According to DFT-PBEsol, LiZrRuP in F-43m has a lowest zone-center optical phonon frequency (negative if imaginary) of 214.8 cm^-1, an average high-frequency dielectric constant of 18.24, a long-wavelength index of refraction (isotropic average) of 4.271 and a n_e − n_o of 0.000.

At the OFR2 level, Sc3Pd2Ni in P4/mmm (-1% uniaxial strain along [110]) shows a calculated bandgap energy of 0.00 eV.

According to SevenNet-l3i5 (machine-learned potential), BaAgZnAs2 in I-4m2 has a lowest zone-center optical phonon frequency (negative if imaginary) of 42.26 cm^-1.

At the DFT-PBEsol level, Au7Cu in Fm-3m, cubic shows a bulk modulus B of 172 GPa.

At the PBEsol+DMFT level, CaY2Ru in P4/mmm shows a largest persistent d-electron local moment in the paramagnet of 0.071 μB, a largest unscreened (instantaneous) d-shell local moment of 1.454 μB and a mass enhancement m*/m of 1.020.

At the DFT-PBEsol level, In2Ga3AsBi4 in R3m (on the lattice of In2Al3AsBi4) (remark: without LO-TO splitting) shows a highest optical phonon frequency at Γ of 199 cm^-1.

According to DFT (LDA), Ag2SnSTe2 in P3m1 has a density of electronic states g(E) within roughly 0.2 eV on either side of the Fermi level of 0.579 states/eV per atom.

At the HSE03 level, AlPdSn in F-43m, cubic shows a C44 of 37.14 GPa, an isotropic Poisson ratio (VRH) of 0.358, a polycrystalline longitudinal elastic wave velocity v_l of 4.553 km/s, a polycrystalline transverse sound velocity of 2.142 km/s and a Debye temperature Θ_D from the average sound velocity of 266.6 K.

According to DFT-PBEsol, AsOYZn in P4/nmm, tetragonal (remark: without LO-TO splitting) has a highest optical phonon frequency at Γ of 503 cm^-1.

At the DFT-r2SCAN level, In4Bi3Sb in P-43m shows a ρ of 6.647 g cm⁻³, an avg. NN distance r_NN of 2.885 Å, a unit-cell parameter a of 6.707 Å, an average distance between Sb and its 4 nearest neighbours of 2.864 Å and an average distance between Bi and its 4 nearest neighbours of 2.918 Å.

According to DFT-r2SCAN, chalcopyrite AgAlSe2 has a highest Gamma-point phonon wavenumber of the calculated cell of 360.2 cm^-1.

According to SevenNet-0 (machine-learned potential), Ag3F7Zr in Cm, monoclinic has an average volume per atom of 16.2 Å^3/atom.

According to DFT-r2SCAN, Ca4Al3GaAs4O4 in P1 has a lowest zone-center optical phonon frequency (negative if imaginary) of 46.27 cm^-1, an average high-frequency dielectric constant of 6.175 and a long-wavelength index of refraction (isotropic average) of 2.485.

At the DFT-PBEsol level, CGaNb2 MAX phase in P6_3/mmc, hexagonal (+1.5% equibiaxial strain in (0001), other strain components zero) shows a density of electronic states g(E) within roughly 0.2 eV on either side of the Fermi level of 0.442 states/eV per atom, a strain energy per atom of 8.373 meV per atom and an avg. in-plane stress (+ = tension) of 6.046 GPa.

According to HLE17, Cu2KNaTe2 in P-3m1, trigonal has an average electron effective mass of 0.17 mₑ.

According to PET-MAD-S 1.6 (machine-learned potential), CNbSnW in P-6m2, hexagonal has a ΔE_f of -0.14 eV/atom.